transition-state theory on rev-vdW-DF2//r2SCAN+rVV10 gives the reaction WCl5 → WCl4* + Cl* on non-crystalline HfO₂ with 6.7 surface OH groups per square nanometer (1.19 nm² cell, gas at 10 Pa) (remark: this method missed its lab check on sticking probabilities; a higher saddle may lie on the way; includes a rearrangement of the surface; one patch of a glass that a learned potential made; other bonds change too) an activation energy of the reaction from the adsorbed state, from the local Arrhenius slope at 250 °C of 0.32 eV, a log k (base 10, k in s⁻¹) for the surface reaction from the adsorbed state at 250 °C of 8.8 and a log10 of the forward rate per site in s⁻¹ at 250 °C, ignoring the reverse reaction of 4.1.